DFT (r2SCAN) run on ZrMo2O8 (space group Pmn21) finished: hole mass (along c) = 2.3 m_e, hole mass (along b) = 5.0 m_e, hole mass (along a) = 6.8 m_e
DFT (r2SCAN) run on ScZr3F15 (space group R-3c) finished: hole mass (in the ab plane) = 19 m_e, hole mass (along c) = 17 m_e
DFT (r2SCAN) run on orthorhombic Ba1 Ga1 La1 O4 (space group P2_12_12_1) finished: hole mass (along b) = 2.5 m_e, hole mass (along c) = 2.8 m_e, hole mass (along a) = 7.4 m_e
r²SCAN+rVV10 run on monoclinic B1 Cs3 S3 (space group P2_1/c) finished: hole mass (at 23° from a) = 3.5 m_e, hole mass (at 7° from [101]) = 8.4 m_e, hole mass (along b) = 10 m_e
r²SCAN+rVV10 run on monoclinic H1 Ir1 S2 (space group P2_1/m) finished: hole mass (at 9° from c) = 0.85 m_e, hole mass (along b) = 1.0 m_e, hole mass (at 9° from the normal to the bc plane) = 1.3 m_e
r²SCAN+rVV10 run on orthorhombic Ba3 Pt1 S2 (space group Immm) finished: hole mass (along b) = 0.26 m_e, hole mass (along a) = 5.1 m_e, hole mass (along c) = 11 m_e
r²SCAN+rVV10 run on orthorhombic Al1 Br2 Cl1 (space group Amm2) finished: hole mass (along b) = 1.6 m_e, hole mass (along c) = 2.6 m_e, hole mass (along a) = 2.6 m_e
r²SCAN+rVV10 run on FrRuCl6 (space group R-3m) finished: hole mass (in the ab plane) = 2.7 m_e, hole mass (along c) = 2.0 m_e
r²SCAN+rVV10 run on C13H9ClN2O4 (space group P-1) finished: hole mass (at 22° from the normal to the bc plane) = 14 m_e, hole mass (at 18° from [11−1]) = 29 m_e
r²SCAN+rVV10 run on trigonal Ag1 Br6 Cs1 Pd1 (space group P312) finished: hole mass (in the ab plane) = 11 m_e, hole mass (along c) = 12 m_e
DFT (r2SCAN) run on trigonal Ba3 Cd1 O8 Si2 (space group P-3m1) finished: hole mass (in the ab plane) = 7.3 m_e, hole mass (along c) = 2.0 m_e
r²SCAN+rVV10 run on monoclinic Ag2 Br2 Cs1 F1 (space group P2_1/m) finished: hole mass (at 4° from [10−1]) = 1.3 m_e, hole mass (along b) = 1.8 m_e, hole mass (at 3° from [101]) = 2.1 m_e